Formula & Space group & Case & Theory & Remark & Result \\
\hline
gas-phase reaction e + LaI2(OH) → OH⁺ + LaI2 + 2e & - & - & ωB97M-V//ωB97X-D3(BJ) & not checked against measurements & minimum energy thermochemically required for the reaction at 0 K 18.63 eV \\
wurtzite AlN containing 33.3 at.% indium relative to total cations & - & stress-free, one quasi-random Al32In16N48 cell, uniform polarization reversal through the layered hexagonal structure & r2SCAN+rVV10 & not checked against measurements & polarization switching barrier 346.7 meV per formula unit; reaction energy of polarization switching, E_final − E_initial, without dopant rearrangement -0.2 meV per formula unit; ferroelectric polarization Ps along c, half of the total reversal 2P_s 125.7 μC/cm2 \\
(0001)-cut slab of B4 (wurtzite, P63mc) AlN with 6 cationic layers and vacuum on both sides & - & 2×2 cell, with 1 × (N³⁻ added on the positive face and N³⁻ taken off on the negative face) per 33 Å² cell & r2SCAN+rVV10 & not checked against measurements & mean cation q_Bader (cation layer 1 from the +P face) 2.37 e; mean cation q_Bader (cation layer 2 from the +P face) 2.41 e; mean cation q_Bader (cation layer 3 from the +P face) 2.42 e; mean cation q_Bader (cation layer 4 from the +P face) 2.42 e; mean cation q_Bader (cation layer 5 from the +P face) 2.42 e; mean cation q_Bader (cation layer 6 from the +P face) 2.29 e \\
Co at the Σ11 (113)[1-10] STGB in fcc Cu & - & substituting for Cu, 3.14 solute atoms per nm² & PBEsol + Landauer transport & the same calculation in r2SCAN missed its lab check on pure metals' clean boundaries; the solute hardly binds there; the solute's site lies off the boundary plane; the functionals differ widely on the added resistance; what a magnetic solute adds depends strongly on the functional; may not be converged & change in specific resistance relative to the clean grain boundary 0.264 fΩ m²; AR 0.329 fΩ m²; average electron reflection coefficient 27.2 %; Landauer conductance per unit cross-sectional area 0.8273 ×10¹⁵ S/m² \\
α-quartz silica & - & Cu interstitial defect neighboring a C-on-O substitution, charge +1, spin 1, about C1 symmetry, nucleus: Cu with 1 C at 1.90 Å and 3 O at 2.05 to 2.11 Å, part of the defect, 1.9 Å from the atom with the most spin & HSE06 & not checked against measurements; the ground state is unsure & CQ(⁶³Cu) -49.0 MHz; quadrupolar asymmetry parameter ηQ 0.60 \\
Si-N bond breaking by H2O (aqueous, Si3N4 cluster model Si(NH2)2F-NH2) & - & 3 further explicit waters, in pure water, associative path & DLPNO-CCSD(T)/CBS//B3LYP-D4 plus ωB97M-V/SMD solvation & this method missed its lab check & product-complex free energy at 25 °C, referenced to the free reactants -68.1 kJ mol⁻¹ \\
amorphous InGaZnO4 of low density (5.53 g/cm³) & - & O atom (bonded to 2 In, 1 Ga and 1 Zn at 1.88 to 2.41 Å), defect-free, quenched sample 3 & LAK on r2SCAN geometries & such values missed their lab check; a learned potential made the glass & oxygen-17 quadrupolar coupling C_Q 2.59 MHz \\
dissociation of SeOBr2 into SeBr2 and O in the gas phase & - & - & ωB97M-V//ωB97X-D3(BJ) & not checked against measurements & BDE at 0 K 3.38 eV \\
diamond cubic silicon & Fd-3m & H interstitial defect neighboring substitutional In, charge 0, C1 but nearly Cs symmetry, local vibrational mode: the highest of 2, mainly a stretch of Si-H & r²SCAN & rough, as the stretch pulls hard on its neighbours & ν_harm 2268 cm^-1; harmonic wavenumber for a supercell of 64 lattice sites with single-k-point sampling 2264 cm^-1; harmonic wavenumber with deuterium substituted for the hydrogen atom of the defect 1621 cm^-1 \\
process AgCl(CO)(g) + e⁻ → Ag(CO)(g) + Cl⁺(g) + 2e⁻ & - & - & ωB97M-V//ωB97X-D3(BJ) & not checked against measurements & minimum energy thermochemically required for the reaction at 0 K 17.26 eV \\
N2 molecule at an interstitial site in amorphous InGaZnO with an In:Ga:Zn ratio of 3:1:1 & - & mean over sites beside voids, Fermi level at the conduction band minimum, against N2 gas & HISS & a learned potential made the glass; not checked against measurements; without dispersion & formation energy of the defect in the 0 charge state 1.07 eV \\
amorphous mixed oxide of indium, gallium and zinc in the atomic proportions 4:2:3 & - & O atom (bonded to 2 In, 1 Ga and 1 Zn; to 3 In and 1 Zn without the defect; 2.10 Å from the defect) at an O vacancy (charge +2; the missing O was bonded to 1 Ga and 2 Zn; nearest metals Zn at 2.0 Å, Ga at 2.1 Å, Zn at 2.3 Å, In at 3.5 Å and Ga at 3.6 Å) & HSE06 on r2SCAN geometries & such values missed their lab check; a learned potential made the glass & oxygen-17 quadrupolar coupling C_Q 3.25 MHz \\
loss of one F atom from adsorbed SiF2I to the surface, forming SiFI* and F*, on Si-terminated WSi2(112) in the tetragonal phase & - & - & harmonic transition-state theory on rev-vdW-DF2 & this method missed its lab check on barriers & log10(k1/s⁻¹), forward step, T = 200 °C 8.5; log10(k1/s⁻¹), forward step, T = 300 °C 9.1; log10(k1/s⁻¹), forward step, T = 400 °C 9.5; log10 of the reverse rate constant in s⁻¹ at 300 °C, per site at unit coverages 6.8 \\
gas-phase dissociative electron attachment e⁻ + Mo(Me-amd)2 → Mo(Me-amd) + Me-amd⁻ & - & Me-amd: N,N'-dimethylacetamidinato & PBE0-D3(BJ)//ωB97X-D3(BJ) & not checked against measurements & minimum energy thermochemically required for the reaction at 0 K 3.16 eV \\
TiCl2 on (131)-oriented C54 TiSi2 with a mixed Si/Ti terminating layer (crystal axes chosen so that a < b < c) & - & - & r2SCAN+rVV10//rev-vdW-DF2 & the same calculation in rev-vdW-DF2 missed its lab check & ΔEf (vs. Ti(s), HCl(g), H2(g)) -5.55 eV \\
gaseous tetramethoxotitanium (Ti(OMe)4) & - & O atom (bonded to C and Ti; one of 4 alike), isolated molecule & r2SCAN ΔSCF on r2SCAN+rVV10 geometries & - & O 1s binding energy (referenced to the vacuum level, calibrated to one measured line) 536.89 eV; O 1s chemical shift referenced to the oxygen atom bonded to 2 H in the free H2O molecule -3.00 eV; O 1s binding-energy shift excluding final-state relaxation, relative to O coordinated to 2 H in gaseous H2O -0.47 eV; final-state effect on the O 1s core-electron binding energy shift from O bonded to 2 H in gaseous H2O -2.53 eV \\